Formula  Symmetry  Case  lab value  Functional  Remark  Result
hafnium germanate  I4₁/amd  (1 1 0) surface, 11.8 Å thick film  -  hybrid DFT (HSE06)  -  electron affinity 3.60 eV
BaSrMgAs2  Cmc21  (110) surface, 13.1 Å film  -  DFT (PBEsol)  -  electron affinity 2.01 eV
Eu₂O₂S  P-3m1  (10-11) surface, 11.9 Å thick film  -  HISS  -  net magnetic moment 2.40 μB per atom
Ti₄RuAg  P4/mmm  (1 1 0) surface, 6.4 Å thick film  -  mBEEF  doubtful: it includes the strain energy of another functional's geometry  surface energy 2.09 J/m²
Ti₂NiAs  P2₁/m  (0 1 0) surface, 3.6 Å thick film  -  hybrid DFT (HSE06)  -  work function 3.86 eV
Ti6N  C2/m  W substituting for Ti, 1 in 24  -  DFT (r2SCAN)  -  density of states within about 0.4 eV of the Fermi level 0.835 states/eV per atom
CaY₆Se₈  Fm-3m  -  -  DFT (PBEsol)  -  bulk modulus 73 GPa
Hg₂Mg₃ZnSSe₅  Cm  -  -  DFT (r2SCAN)  -  hole mass (harmonic mean over directions) 0.416 m_e; energy of mixing from Hg2Zn4SSe5 and Hg2Mg4SSe5 in the Cm structure 4.098 meV/atom
magnesium oxide  -  vanadium on the Mg site, 1 in every 27 substituted  -  PBEsol+SOC  -  net spin moment of the cell 3.002 μB; largest spin moment on one atom 2.536 μB; largest orbital moment on one atom, in size 0.030 μB
Sc₃As₂S  -  (10-10) thin film, thickness ≈ 10 Å, indexed as {211} in the underlying cubic cell  -  EV93  -  density of states within about 0.2 eV of the Fermi level 0.814 states/eV per atom
orthorhombic zinc germanium nitride  -  -  band gap = 3.3 eV (orthorhombic, direct)  hybrid DFT (HSE06)  -  calculated widest gap near the Fermi level 3.292 eV; calculated gap between filled and empty levels 3.292 eV
TiTaRu4Al2  P4/mmm  neutral Al vacancy (site 2 of 2), 32-atom cell  -  DFT (LDA)  -  density of states within about 0.4 eV of the Fermi level 0.715 states/eV per atom
CuZnGaSe₃  Cm  -  -  hybrid DFT (HSE06)  -  lattice constant a 13.23 Å; lattice constant b 3.988 Å; lattice constant c 5.673 Å; density 5.349 g/cm³; mean distance to the nearest neighbour 2.413 Å; β of the conventional cell 115.4 °
Ni3Si  Pm-3m  Re substituting for Si, 12.5% Re  -  hybrid DFT (HSE06)  -  density of states within about 0.4 eV of the Fermi level 0.334 states/eV per atom
MgTa₃B₈  P6/mmm  Ag_Mg, 1 in every 4 substituted  -  optB88-vdW  -  density of states within about 0.4 eV of the Fermi level 0.259 states/eV per atom
orthorhombic CaTiO3  Pnma  Ba substituting for Ca, 1 in 8  -  optB88-vdW  doubtful: it includes the strain energy of another functional's geometry  substitution energy 0.99 eV
1T-silicon ditelluride  -  Au_Si, 25% Au-doped  -  rVV10  -  density of states within about 0.4 eV of the Fermi level 0.541 states/eV per atom
HfNbSn₂S₈  -  neutral V_Sn (site 2 of 2) in a sheet, 36-atom supercell  -  hybrid DFT (HSE06)  -  density of states within about 0.4 eV of the Fermi level 0.217 states/eV per atom
HfTiAg₂  P4mm  (1 1 0) surface, 9.4 Å thick film  -  optB86b-vdW  -  density of states within about 0.2 eV of the Fermi level 0.844 states/eV per atom
PtS₂Cl₂  C2/m  -  -  GW (G0W0@r²SCAN)  -  calculated smallest direct gap 1.722 eV
In₃BN₄  P6₃mc  -  -  DSH  -  calculated widest gap near the Fermi level 1.200 eV; calculated gap between filled and empty levels 1.200 eV
Pd2Al  Pnma  (001) surface, 15.6 Å film  -  hybrid DFT (HSE06)  doubtful: it includes the strain energy of another functional's geometry  surface energy 1.73 J/m²
MgZr₂  C2/m  (10-11) surface, 13.7 Å thick film  -  SevenNet-l3i5 (machine-learned potential)  -  surface energy 0.88 J/m²
Rb₂ZrCl₂I₄  C2/m  (0 0 1) surface, 19.2 Å thick film  -  DFT (LDA)  -  ionization potential 5.75 eV
Ba₈BO₁₅  Cm  -  -  optB86b-vdW  doubtful: the moment doesn't fit the electron count, so bands are partly filled on this k-mesh  largest spin moment on one atom 0.148 μB
In₂PSb  P-1  neutral V_P (5-fold site), 36-atom supercell  -  DFT (PBEsol)  -  density of states within about 0.4 eV of the Fermi level 0.368 states/eV per atom
HfTiS₂Se₂  C2/m  isolated sheet, number of layers: 4  -  r²SCAN+D3(BJ)  -  electron affinity 5.61 eV
Sc₅In₃C₄S₄  Cm  -  -  DFT (r2SCAN)  -  energy of mixing from Sc2CS and In2CS in the R-3m structure 12.21 meV/atom
Mo₄Rh₈Co₃Ni  Cm  -  -  DFT (PBEsol)  -  volume 13.0 Å³ per atom
MgNi₂In  P6₃/mmc  -  -  DFT (LDA)  -  formation energy -0.17 eV per atom
YCu₂Al₃  P6/mmm  Zn_Al, 1 in every 18 substituted  -  DFT (r2SCAN)  -  density of states within about 0.4 eV of the Fermi level 0.243 states/eV per atom
Sc₄Bi₂O  I4/mmm  -  -  DFT (PBEsol)  -  formation energy -1.32 eV per atom